First-principles data

Formula; Space group; Theory; Result
ordered AlSe₀.₇₅S₀.₂₅; P3m1; GW (G0W0 from PBE); computed Eg (direct) 3.329 eV
IrPt₃Si₄; Pm; LDA; ΔHf -0.77 eV atom⁻¹